We ran r2SCAN-L on a (110)-oriented MgPd2Ga surface (space group Fm-3m) (6.5 Å slab) and found that its N(E) within ~0.2 eV of EF is 0.410 states/eV per atom.

We ran hybrid DFT (HSE06) on a (10-10)-oriented Fe5Sn surface (space group P-3m1) (7.1 Å slab) and found that its N(E) within ~0.2 eV of EF is 0.372 states/eV per atom, its spin polarisation near the Fermi level is -42.55 % and its largest atomic spin magnetic moment is 3.058 Bohr magnetons.

We ran DFT (r2SCAN) on a (100)-oriented LuCu2Si2 surface (space group I4/mmm) (3.9 Å slab) and found that its N(E) within ~0.2 eV of EF is 0.266 states/eV per atom.

We ran DFT-PBEsol on a (11-20)-oriented YSc2S3 surface (space group P-3m1) (3.7 Å slab) and found that its N(E) within ~0.2 eV of EF is 1.084 states/eV per atom.

When a (10-10)-oriented Hf2IrAl3 surface (space group P6_3/mmc) (13.5 Å slab) is calculated with N12, the N(E) within ~0.2 eV of EF is 0.907 states/eV per atom.

When a (001) slab of ullmannite (nickel antimony sulfide) (11.7 Å slab) is calculated with DFT (LDA), the N(E) within ~0.2 eV of EF is 0.475 states/eV per atom.

We ran BEEF-vdW on a (10-10)-oriented ZrNi2Si surface (space group P6_3/mmc) (10.2 Å slab) and found that its N(E) within ~0.2 eV of EF is 0.812 states/eV per atom.

We ran DFT (r2SCAN) on a (010)-oriented FeCo5Ni12 surface (space group Cmmm) (10.5 Å slab) and found that its N(E) within ~0.2 eV of EF is 0.841 states/eV per atom, its spin polarisation near the Fermi level is -73.63 % and its largest atomic spin magnetic moment is 3.029 Bohr magnetons.

When the (110) surface of AgCu2 (space group I4/mmm) (7.7 Å film) is calculated with mBEEF, the N(E) within ~0.2 eV of EF is 0.326 states/eV per atom.

When a (101)-oriented Sc3Cu2 surface (space group P4/mmm) (12.6 Å slab) is calculated with DFT (r2SCAN), the N(E) within ~0.2 eV of EF is 0.967 states/eV per atom.

When Ir2PtGe4 (space group C2/m) is calculated with SOGGA, the N(E) within ~0.2 eV of EF is 0.276 states/eV per atom.

We ran LDA+SOC on a (100)-oriented Sr2Cu2CoO2Se2 surface (space group I4/mmm) (3.9 Å slab) and found that its N(E) within ~0.2 eV of EF is 0.576 states/eV per atom, its largest atomic spin magnetic moment is 2.114 Bohr magnetons and its max. abs. orbital moment on a single atom is 0.221 Bohr magnetons.

We ran r2SCAN+rVV10 on the (11-20) surface of RuPt (space group R-3m) (8.1 Å film) and found that its N(E) within ~0.2 eV of EF is 1.532 states/eV per atom.

When a (110)-oriented W3Mo2Ni surface (space group Amm2) (7.8 Å slab) is calculated with DFT-PBEsol, the N(E) within ~0.2 eV of EF is 0.975 states/eV per atom.

We ran DFT-PBEsol on BaMg2AgZn (space group I4mm) and found that its N(E) within ~0.2 eV of EF is 0.703 states/eV per atom, its arithmetic mean of the Voigt and Reuss shear moduli is 9.34 GPa, its Young's modulus E in the Hill approximation is 25.92 GPa, its C11 is 41.65 GPa, its C12 is 37.05 GPa and its C13 is 34.45 GPa.

We ran HISS on a (100)-oriented slab of Mn3Ga2Al2 (thickness: approx. 8 Å, indexing: ordered cell, substitution: Tl for outermost Al) and found that its N(E) within ~0.2 eV of EF is 0.305 states/eV per atom, its spin polarisation near the Fermi level is -10.51 % and its largest atomic spin magnetic moment is 4.114 Bohr magnetons.